First-principles data

* C12H11BrN2O [P-1, #2]: r2SCAN+rVV10 mean C Bader volume 9.8 Å^3, mean H Bader volume 6.3 Å^3, mean O Bader volume 16.7 Å^3, mean N Bader volume 13.8 Å^3, mean Br Bader volume 37.4 Å^3
* ScMgNi2 [P4/mmm, #123]: DFT-r2SCAN absorption cross section per particle volume (C_abs/V) for a small sphere immersed in water, 400 to 700 nm 21 μm²/μm³, absorption cross section per particle volume (C_abs/V) for a small sphere immersed in water, 700 to 1350 nm 6.5 μm²/μm³